Relaxed structures from a DFT study of these cases:
- an O vacancy with added NH near the interface of amorphous ZrO2 on amorphous Al2O3
- an O vacancy near the interface of amorphous ZrO2 on amorphous Al2O3

They can include metastable forms and reference structures, such as a clean host or a free molecule. Learned potentials proposed many of the starting structures, and made any amorphous part.

A periodic cell (Al52HNO157Zr40, charge +1, net moment 1 μB), relaxed in r2SCAN:
251
Lattice="11 0 0 0 11 0 0 0 23.5601" pbc="T T T"
O 0.718 4.51 0.103
Zr 0.025 6.54 0.176
Zr 1.121 9.471 0.309
Zr 4.617 2.245 0.428
O 2.325 0.143 0.495
O 9.611 3.085 0.51
O 3.841 5.363 0.49
O 6.972 7.182 0.522
Zr 8.108 1.789 0.8
O 9.902 8.172 0.996
Zr 7.94 8.865 1.032
Zr 4.426 9.996 1.022
O 1.395 7.621 1.439
O 4.328 7.736 1.423
O 8.52 10.909 1.374
O 0.847 1.919 1.619
O 7.456 4.932 1.576
O 6.234 9.778 1.769
Zr 5.408 5.741 1.89
O 4.312 1.028 1.981
O 4.999 3.632 2.028
Zr 10.992 3.773 2.14
O 10.206 5.762 2.084
O 0.596 9.934 2.253
O 6.939 1.607 2.561
O 3.197 9.809 2.648
Zr 2.027 0.583 2.735
Zr 10.644 8.132 2.923
O 1.668 4.287 2.97
O 8.477 8.95 3.087
Zr 2.975 7.861 3.225
O 6.688 6.676 3.35
Zr 8.339 5.325 3.374
O 3.962 6.088 3.365
Zr 7.4 10.767 3.389
Zr 5.18 2.322 3.597
O 9.53 3.569 3.602
O 1.218 7.01 3.937
O 3.286 1.554 4.101
O 9.032 0.675 4.214
O 6.977 3.918 4.211
O 9.446 6.96 4.324
O 0.966 0.718 4.449
Zr 2.71 4.865 4.53
O 6.082 9.578 4.464
O 4.436 3.843 4.729
O 10.986 9.011 4.818
Zr 7.496 7.938 4.855
Zr 8.354 2.478 5.027
O 6.472 1.452 5.145
O 3.437 8.36 5.109
Zr 10.393 10.796 5.516
O 1.749 3.332 5.567
O 7.57 5.984 5.692
O 8.548 9.538 5.708
Zr 0.15 7.128 5.769
Zr 2.343 1.364 5.957
Zr 5.875 4.728 5.986
O 1.739 5.832 6.099
Zr 4.79 9.406 6.133
O 4.18 0.378 6.287
O 10.063 1.919 6.255
O 10.262 5.377 6.427
O 4.259 5.91 6.463
O 6.471 8.261 6.62
O 7.808 3.495 6.706
O 1.325 10.807 6.755
O 4.944 3.217 7.185
Zr 0.779 4.108 7.176
Zr 5.789 1.341 7.425
O 1.055 8.006 7.376
Zr 8.49 5.331 7.532
O 7.803 0.728 7.572
Zr 7.867 9.505 7.64
O 9.964 10.408 7.588
Zr 2.928 6.846 7.652
O 1.651 2.313 7.871
O 8.953 7.534 7.884
O 3.719 8.717 7.949
O 6.452 5.282 7.989
O 5.847 10.281 7.957
Zr 9.548 1.533 8.206
O 10.097 3.665 8.384
Zr 0.782 9.804 8.416
O 1.569 5.428 8.515
O 4.02 0.974 8.886
Zr 5.128 4.17 9.021
O 6.205 2.36 9.238
O 4.097 6.026 9.4
O 0.046 0.736 9.501
Zr 4.317 10.032 9.51
O 8.701 5.543 9.55
O 3.239 3.613 9.715
O 8.476 9.479 9.661
Zr 2.249 1.739 9.763
O 2.202 10.407 9.801
Zr 9.445 7.492 9.927
O 0.082 8.687 10.042
O 8.934 2.142 10.058
O 5.827 8.456 10.155
O 2.294 7.388 10.297
Zr 9.75 3.982 10.437
Zr 2.187 5.301 10.459
O 0.89 3.678 10.621
O 5.777 10.894 10.766
Zr 4.45 7.291 11.044
Zr 5.626 1.849 11.108
O 5.534 3.992 11.083
O 10.638 6.035 11.107
Zr 7.268 9.619 11.249
Zr 10.165 0.821 11.426
O 3.683 1.604 11.43
O 3.672 9.131 11.453
O 8.329 7.717 11.593
Zr 1.564 8.943 11.567
H 8.314 5.51 11.686
O 1.256 1.416 11.773
O 8.155 4.581 11.934
O 8.169 0.418 11.95
O 10.142 2.764 12.169
O 3.252 5.895 12.2
N 6.095 6.574 12.32
O 10.924 10.087 12.3
Al 0.874 3.15 12.365
Al 6.389 4.73 12.37
Al 2.738 1.219 12.9
O 6.472 2.234 12.945
Al 10.819 6.243 12.864
O 1.153 7.448 13.028
O 0.7 4.751 13.224
Al 7.553 7.372 13.23
O 7.126 9.15 13.267
O 2.114 10.483 13.41
Al 8.128 1.411 13.505
O 2.223 2.882 13.543
O 9.132 6.242 13.681
O 4.279 0.659 13.791
O 9.839 0.804 13.83
Al 2.777 6.604 13.796
Al 0.316 10.7 14.049
O 6.675 4.614 14.115
O 3.57 8.206 14.147
Al 8.439 4.628 14.346
Al 5.619 1.594 14.396
O 8.699 2.895 14.418
Al 3.599 10.034 14.42
O 4.445 5.888 14.627
O 7.04 0.56 14.726
Al 1.539 4.09 14.836
Al 6.886 9.798 14.886
O 6.815 7.308 14.978
O 0.853 1.21 15.095
Al 10.246 2.154 15.098
O 1.995 5.829 15.247
Al 4.937 7.568 15.182
Al 5.418 4.643 15.357
O 5.212 9.516 15.427
O 10.796 9.675 15.394
O 10.835 3.873 15.519
O 5.217 2.844 15.593
O 8.213 9.234 15.902
O 3.093 10.823 15.944
O 8.442 5.236 16.054
Al 2.192 1.347 16.224
O 2.392 3.199 16.166
Al 8.204 7.394 16.168
O 9.977 7.121 16.391
O 9.625 1.267 16.494
Al 9.341 10.466 16.57
Al 10.259 5.221 16.659
Al 0.068 8.492 16.68
O 4.317 7.361 16.837
Al 2.279 6.276 16.986
O 5.856 4.923 17.093
Al 4.344 10.322 17.185
O 1.639 7.95 17.323
Al 5.506 2.411 17.359
O 5.325 0.732 17.484
O 7.246 2.883 17.57
Al 7.632 4.698 17.573
O 0.724 5.558 17.569
O 7.354 7.159 17.715
O 8.04 0.022 17.828
Al 8.524 1.7 17.768
O 10.367 9.723 17.822
O 2.467 1.549 17.932
Al 2.52 3.391 17.96
Al 5.6 7.622 18.003
O 9.583 4.403 18.148
O 3.178 5.184 18.07
O 5.534 9.346 18.184
O 2.974 10.086 18.392
O 4.38 3.162 18.577
Al 4.87 4.978 18.643
Al 2.128 8.673 18.872
Al 6.871 10.272 18.87
O 1.144 3.56 19.125
Al 0.143 5.07 19.243
O 9.158 2.071 19.339
O 7.614 5.142 19.309
Al 2.652 0.522 19.445
O 5.289 6.583 19.356
Al 10.675 10.384 19.438
Al 8.024 6.991 19.474
O 0.829 0.645 19.732
O 9.751 6.88 19.666
O 7.661 8.879 19.668
Al 8.811 3.848 19.802
O 0.683 8.999 19.85
O 1.11 6.241 20.23
O 3.038 7.923 20.161
O 6.675 0.44 20.264
Al 0.947 2.32 20.375
O 5.311 4.423 20.431
O 2.704 2.015 20.472
Al 3.934 3.22 20.589
Al 0.01 7.574 20.625
O 9.426 10.778 20.587
Al 8.25 1.274 20.707
O 10.253 4.247 20.751
O 3.713 10.658 20.757
O 7.81 3.028 21.04
Al 2.688 6.32 21.021
Al 5.755 6.065 21.129
O 7.264 6.997 21.166
Al 3.946 8.915 21.347
Al 5.251 0.306 21.437
O 2.953 4.543 21.352
Al 7.218 8.733 21.363
O 5.028 2.224 21.592
O 5.634 9.386 21.666
Al 6.353 3.447 21.829
O 4.368 6.946 21.89
O 0.409 2.401 22.084
O 0.093 8.089 22.328
Al 9.473 10.62 22.343
O 8.421 1.014 22.482
Al 10.328 3.852 22.549
O 6.406 5.06 22.535
O 8.339 9.289 22.591
O 2.013 6.4 22.739
O 9.393 5.503 22.933
O 3.136 8.889 23.032
Al 2.491 4.548 23.126
O 0.027 10.951 23.051
O 5.101 0.353 23.221
Al 1.256 1.526 23.45
O 2.744 2.775 23.427
O 6.553 2.711 23.497
Al 7.729 5.686 23.511
Al 3.512 7.087 23.514

A periodic cell (Al52HNO157Zr40), relaxed in r2SCAN:
251
Lattice="11 0 0 0 11 0 0 0 23.5601" pbc="T T T"
Al 3.311 7.112 0.047
O 0.712 4.49 0.123
Zr 0.045 6.538 0.157
Zr 1.114 9.442 0.35
Zr 4.624 2.253 0.433
O 9.603 3.089 0.483
O 3.756 5.384 0.522
O 7.093 7.2 0.543
O 2.307 0.134 0.551
Zr 8.115 1.804 0.789
O 10.096 8.268 1.039
Zr 8.042 8.87 1.011
Zr 4.469 9.974 1.002
O 1.682 7.54 1.236
O 4.384 7.756 1.394
O 8.573 10.941 1.404
O 0.831 1.923 1.641
O 7.448 4.944 1.598
O 6.309 9.775 1.7
Zr 5.362 5.788 1.884
O 4.355 1.065 1.992
O 5 3.674 2.026
O 10.224 5.845 2.11
Zr 10.987 3.788 2.156
O 0.766 9.784 2.369
O 6.964 1.646 2.606
Zr 2.056 0.581 2.746
O 3.337 9.87 2.68
O 1.612 4.308 3.048
Zr 10.645 8.037 3.06
O 8.496 8.937 3.096
Zr 2.976 7.93 3.221
Zr 7.419 10.774 3.326
Zr 8.289 5.341 3.403
O 3.939 6.142 3.361
O 6.656 6.695 3.384
Zr 5.149 2.403 3.624
O 9.478 3.571 3.572
O 1.276 7.032 3.859
O 3.242 1.629 4.081
O 8.955 0.691 4.326
O 6.955 3.981 4.272
O 0.925 0.758 4.437
O 9.382 6.957 4.403
O 6.097 9.669 4.466
Zr 2.626 5.029 4.587
O 4.38 3.928 4.739
Zr 7.439 7.968 4.906
O 10.948 8.965 4.942
Zr 8.319 2.527 5.08
O 3.434 8.444 5.129
O 6.383 1.604 5.262
Zr 10.399 10.817 5.55
O 1.765 3.448 5.636
O 7.483 6.047 5.801
O 8.576 9.503 5.756
Zr 2.286 1.46 5.947
Zr 5.791 4.809 6.041
Zr 10.834 7.175 6.11
Zr 4.742 9.55 6.131
O 1.55 5.97 6.155
O 4.098 0.517 6.28
O 10.019 2.027 6.318
O 10.138 5.187 6.305
O 4.138 6.005 6.381
O 6.436 8.404 6.666
O 7.671 3.491 6.789
O 1.27 10.898 6.751
Zr 0.702 4.176 7.215
O 4.809 3.403 7.309
Zr 5.729 1.566 7.46
O 1.06 8.147 7.465
Zr 8.455 5.257 7.63
Zr 2.877 6.976 7.609
Zr 7.767 9.794 7.596
O 9.907 10.551 7.607
O 7.762 0.9 7.69
O 9.401 7.261 7.736
O 1.543 2.376 7.92
O 5.777 10.484 7.883
O 3.711 8.837 7.958
O 6.392 5.379 8.054
Zr 9.529 1.72 8.3
O 10.012 3.813 8.474
O 1.521 5.536 8.547
Zr 0.73 9.955 8.462
O 3.993 1.158 8.851
Zr 5.087 4.323 9.177
O 6.194 2.575 9.314
O 4.015 6.189 9.385
O 8.374 9.314 9.452
Zr 4.307 10.217 9.502
O 10.959 0.824 9.558
O 8.543 5.578 9.703
Zr 2.248 1.863 9.789
O 3.168 3.744 9.835
O 2.185 10.561 9.767
Zr 9.503 7.485 9.89
O 5.734 8.606 10.076
O 0.059 8.807 10.051
O 8.934 2.314 10.237
Zr 2.025 5.418 10.492
O 2.249 7.461 10.503
O 5.892 0.062 10.604
O 0.782 3.733 10.665
Zr 9.66 4.152 10.751
O 10.751 6.147 11.008
Zr 4.387 7.482 11.008
Zr 5.668 1.988 11.204
Zr 7.265 9.663 11.161
O 5.427 4.085 11.333
H 6.637 6.333 11.309
O 3.743 1.586 11.448
O 3.647 9.322 11.421
Zr 10.191 0.917 11.509
O 8.428 7.864 11.523
Zr 1.516 9.051 11.615
O 1.331 1.475 11.771
O 8.254 0.329 11.941
N 6.107 6.644 12.13
O 3.408 5.842 12.233
O 10.92 10.161 12.305
O 10.261 2.728 12.422
Al 0.952 3.229 12.405
O 9.088 4.944 12.64
Al 5.254 5.154 12.791
Al 2.759 1.211 12.907
Al 10.477 6.277 12.869
O 6.492 1.938 13.029
O 0.953 7.518 12.998
Al 7.533 7.452 13.086
O 6.947 9.189 13.13
O 0.891 4.965 13.151
O 2.091 10.411 13.4
O 2.309 2.937 13.541
Al 8.081 1.138 13.619
Al 2.367 6.565 13.63
O 4.211 0.588 13.834
O 9.792 0.639 13.936
O 9.072 7.042 13.95
O 6.559 4.427 13.956
O 3.464 8.036 14.033
Al 8.305 4.334 14.137
Al 0.314 10.627 14.084
Al 3.547 9.935 14.411
Al 5.619 1.378 14.466
O 8.588 2.657 14.519
O 4.566 5.604 14.489
O 6.987 0.306 14.835
Al 1.624 4.071 14.858
O 6.659 7.406 14.869
Al 6.805 9.505 14.885
O 0.907 1.182 15.005
Al 10.249 2.073 15.056
Al 4.816 7.383 15.058
O 2.097 5.795 15.243
O 10.886 3.804 15.383
Al 5.513 4.402 15.39
O 5.066 9.4 15.382
O 10.874 9.595 15.434
O 5.263 2.629 15.688
O 8.477 5.142 15.81
Al 8.396 7.234 15.754
O 8.255 9.115 15.836
O 3.066 10.758 15.951
Al 2.195 1.296 16.212
O 2.432 3.144 16.173
O 10.088 6.985 16.403
O 9.758 1.194 16.529
Al 9.334 10.376 16.546
Al 10.332 5.144 16.552
O 4.272 7.122 16.728
Al 0.092 8.397 16.713
Al 2.404 6.22 16.991
O 5.883 4.854 17.064
Al 4.327 10.202 17.152
O 1.672 7.86 17.356
Al 5.598 2.252 17.457
Al 7.699 4.818 17.486
O 0.827 5.399 17.486
O 7.461 6.932 17.512
O 7.3 2.851 17.567
O 5.391 0.551 17.671
Al 8.593 1.669 17.731
O 8.047 -0.001 17.768
Al 5.684 7.433 17.803
O 10.349 9.631 17.827
O 2.52 1.492 17.92
Al 2.548 3.337 17.968
O 5.558 9.155 17.986
O 9.586 4.415 18.05
O 3.238 5.088 18.126
O 2.995 10.014 18.389
O 4.464 3.069 18.614
Al 4.954 4.89 18.66
Al 6.758 10.279 18.715
Al 2.143 8.61 18.888
O 1.145 3.476 19.113
Al 0.179 5.005 19.169
O 9.187 2.047 19.323
O 7.622 5.104 19.273
O 5.369 6.54 19.272
Al 2.686 0.458 19.436
Al 8.012 6.976 19.384
Al 10.685 10.327 19.416
O 7.587 8.858 19.547
O 9.734 6.894 19.63
O 0.855 0.582 19.715
Al 8.797 3.82 19.753
O 0.706 8.96 19.858
O 1.129 6.206 20.136
O 3.075 7.868 20.147
O 6.678 0.385 20.232
Al 0.968 2.249 20.37
O 2.727 1.958 20.464
O 5.316 4.424 20.459
Al 3.955 3.173 20.584
Al 0.012 7.519 20.593
O 9.437 10.752 20.56
Al 8.241 1.241 20.669
O 10.241 4.243 20.707
O 3.748 10.6 20.737
O 7.798 2.998 21.003
Al 2.702 6.266 20.979
Al 5.759 6.09 21.131
O 7.276 7.007 21.118
O 2.956 4.484 21.333
Al 7.248 8.749 21.279
Al 5.27 0.268 21.429
Al 3.979 8.842 21.362
O 5.057 2.203 21.586
O 5.662 9.362 21.694
Al 6.364 3.455 21.818
O 4.346 6.925 21.911
O 0.417 2.386 22.074
O 0.068 8.041 22.299
Al 9.497 10.621 22.311
O 8.425 1 22.466
Al 10.334 3.847 22.517
O 6.428 5.073 22.54
O 1.959 6.329 22.634
O 8.375 9.277 22.555
O 9.412 5.493 22.933
O 3.114 8.907 23.014
Al 2.478 4.526 23.103
O 0.032 10.94 23.069
O 5.091 0.358 23.215
O 2.74 2.754 23.433
Al 1.246 1.516 23.471
O 6.561 2.723 23.497
Al 7.752 5.669 23.528

A periodic cell (Al52HNO157Zr40), relaxed in r2SCAN:
251
Lattice="11 0 0 0 11 0 0 0 23.5601" pbc="T T T"
O 0.685 4.508 0.133
Al 3.264 7.134 0.083
Zr 0.004 6.559 0.163
Zr 4.611 2.259 0.431
Zr 1.09 9.466 0.373
O 9.585 3.098 0.512
O 3.72 5.408 0.543
O 7.042 7.22 0.548
O 2.291 0.15 0.561
Zr 8.108 1.783 0.806
O 10.061 8.29 1.038
Zr 7.999 8.905 1.047
Zr 4.461 9.984 1.04
O 1.634 7.553 1.274
O 4.355 7.775 1.417
O 8.577 10.926 1.398
O 0.828 1.945 1.65
O 7.425 4.967 1.605
O 6.289 9.813 1.76
Zr 5.355 5.808 1.873
O 4.325 1.066 1.989
O 4.989 3.672 2.019
O 10.205 5.868 2.11
Zr 10.986 3.806 2.154
O 0.734 9.821 2.377
O 6.943 1.61 2.571
Zr 2.071 0.604 2.749
O 3.31 9.868 2.715
O 1.617 4.326 3.045
Zr 10.624 8.065 3.041
O 8.482 8.941 3.11
Zr 2.971 7.937 3.282
Zr 8.28 5.351 3.41
O 3.938 6.146 3.37
O 6.641 6.712 3.383
Zr 7.427 10.786 3.451
Zr 5.188 2.379 3.597
O 9.49 3.611 3.577
O 1.239 7.083 3.921
O 3.289 1.605 4.097
O 9.083 0.755 4.165
O 6.945 3.937 4.235
O 0.976 0.763 4.446
O 9.387 6.969 4.394
O 6.038 9.582 4.453
Zr 2.682 4.974 4.579
O 4.41 3.881 4.745
Zr 7.452 7.964 4.884
Zr 8.357 2.51 5.028
O 10.892 8.979 4.951
O 6.512 1.448 5.141
O 3.431 8.41 5.199
Zr 10.412 10.853 5.499
O 1.799 3.406 5.627
O 8.454 9.72 5.635
O 7.531 6 5.713
Zr 2.35 1.43 5.961
Zr 5.835 4.767 6.019
Zr 10.932 7.164 6.041
O 1.639 5.925 6.132
Zr 4.788 9.53 6.154
O 4.177 0.506 6.299
O 10.037 1.963 6.262
O 10.223 5.186 6.287
O 4.209 5.976 6.364
O 7.713 3.48 6.732
O 6.505 8.362 6.672
O 1.322 10.876 6.745
Zr 0.783 4.165 7.207
O 4.905 3.364 7.303
O 1.131 8.111 7.42
Zr 5.789 1.528 7.525
Zr 8.512 5.276 7.53
Zr 2.952 6.961 7.576
O 9.4 7.337 7.633
Zr 7.823 9.749 7.584
O 9.956 10.481 7.564
O 7.81 0.861 7.707
O 1.593 2.348 7.912
O 5.84 10.439 7.899
O 6.458 5.381 8
O 3.764 8.809 7.979
Zr 9.622 1.608 8.249
O 10.071 3.744 8.414
Zr 0.797 9.903 8.436
O 1.558 5.548 8.531
O 4.065 1.122 8.878
Zr 5.191 4.342 9.178
O 6.264 2.566 9.341
O 4.061 6.155 9.376
O 0.052 0.741 9.533
O 8.45 9.326 9.483
Zr 4.374 10.179 9.548
O 8.653 5.584 9.563
O 3.277 3.704 9.733
Zr 2.297 1.844 9.791
O 2.241 10.502 9.787
Zr 9.528 7.476 9.876
O 0.137 8.729 10.025
O 9.021 2.174 10.119
O 5.819 8.635 10.063
Zr 2.178 5.375 10.441
Zr 9.726 4.056 10.534
O 0.935 3.695 10.614
O 2.305 7.417 10.576
O 5.923 0.061 10.676
Zr 4.542 7.453 11.04
O 10.708 6.036 11.054
Zr 5.686 2.008 11.224
Zr 7.332 9.657 11.184
O 5.428 4.107 11.337
Zr 10.22 0.903 11.48
O 3.747 1.619 11.459
O 8.5 7.83 11.536
O 3.729 9.323 11.46
Zr 1.615 9.059 11.581
H 7.502 4.841 11.693
O 1.335 1.45 11.784
O 8.274 0.371 11.945
O 8.253 4.33 12.037
N 5.989 6.733 12.228
O 10.254 2.82 12.262
O 3.39 5.766 12.274
O 10.96 10.134 12.297
Al 0.97 3.208 12.37
Al 5.204 5.212 12.805
Al 10.745 6.264 12.828
Al 2.786 1.212 12.92
O 6.5 2.002 13.045
Al 7.529 7.319 13.029
O 1.057 7.484 13.042
O 0.81 4.85 13.191
O 7.157 9.135 13.165
O 2.127 10.446 13.431
Al 8.126 1.279 13.57
O 2.292 2.908 13.56
O 9.059 6.219 13.592
Al 2.536 6.605 13.706
O 4.264 0.605 13.836
O 9.862 0.772 13.853
O 6.49 4.495 14.004
Al 8.259 4.499 13.995
O 3.5 8.091 14.097
Al 0.333 10.672 14.068
O 8.653 2.819 14.436
Al 3.611 9.957 14.421
Al 5.657 1.417 14.481
O 4.488 5.66 14.546
O 7.076 0.377 14.811
Al 6.892 9.582 14.846
Al 1.59 4.072 14.857
O 6.782 7.313 14.888
O 0.89 1.186 15.083
Al 10.244 2.134 15.081
Al 4.91 7.439 15.063
O 2.038 5.806 15.248
O 5.179 9.398 15.329
Al 5.457 4.45 15.422
O 10.813 9.63 15.391
O 10.883 3.818 15.46
O 5.251 2.655 15.703
O 8.394 5.181 15.93
O 8.237 9.114 15.89
O 3.127 10.785 15.964
Al 8.205 7.238 16.057
Al 2.213 1.316 16.227
O 2.434 3.166 16.182
O 9.994 7.036 16.324
O 9.659 1.215 16.492
Al 10.247 5.163 16.559
Al 9.304 10.401 16.555
O 4.288 7.19 16.731
Al 0.047 8.427 16.667
Al 2.324 6.24 16.986
O 5.849 4.843 17.113
Al 4.284 10.273 17.248
O 1.626 7.898 17.334
Al 5.541 2.295 17.474
Al 7.657 4.674 17.522
O 0.733 5.479 17.5
O 7.262 2.827 17.601
O 7.34 7.064 17.637
O 5.369 0.601 17.707
Al 8.56 1.658 17.764
O 10.345 9.664 17.81
O 8.028 10.989 17.812
O 2.507 1.508 17.939
Al 5.579 7.508 17.902
Al 2.529 3.354 17.976
O 9.565 4.375 18.084
O 3.187 5.126 18.106
O 5.479 9.223 18.092
O 2.915 10.047 18.415
O 4.403 3.105 18.637
Al 4.893 4.923 18.682
Al 6.745 10.291 18.784
Al 2.079 8.625 18.891
O 1.124 3.507 19.108
Al 0.141 5.026 19.175
O 9.162 2.046 19.347
O 7.596 5.105 19.273
O 5.281 6.557 19.331
Al 7.955 6.977 19.433
Al 10.646 10.35 19.419
Al 2.63 0.487 19.474
O 9.684 6.89 19.636
O 7.552 8.872 19.613
O 0.803 0.619 19.723
Al 8.785 3.828 19.784
O 0.646 8.973 19.86
O 1.087 6.229 20.147
O 3.021 7.901 20.161
O 6.649 0.41 20.268
Al 0.916 2.292 20.381
O 2.676 1.986 20.491
O 5.29 4.429 20.478
Al 3.913 3.193 20.613
Al 10.958 7.533 20.6
O 9.404 10.751 20.574
Al 8.221 1.248 20.701
O 10.233 4.24 20.728
O 3.707 10.625 20.758
O 7.779 3.014 21.026
Al 2.655 6.299 21.001
Al 5.692 6.092 21.175
O 7.222 6.995 21.152
O 2.922 4.517 21.345
Al 7.199 8.742 21.334
Al 3.926 8.864 21.385
Al 5.235 0.279 21.45
O 5.018 2.217 21.608
O 5.614 9.37 21.709
Al 6.34 3.46 21.839
O 4.291 6.948 21.934
O 0.389 2.401 22.095
O 0.017 8.054 22.3
Al 9.476 10.61 22.327
O 8.419 1.003 22.479
Al 10.306 3.854 22.546
O 6.369 5.075 22.58
O 8.336 9.281 22.58
O 1.918 6.354 22.657
O 9.374 5.5 22.938
O 3.073 8.921 23.039
Al 2.451 4.548 23.12
O 0.018 10.949 23.064
O 5.075 0.358 23.231
O 2.725 2.775 23.436
Al 1.232 1.531 23.479
O 6.552 2.713 23.501
Al 7.716 5.693 23.535
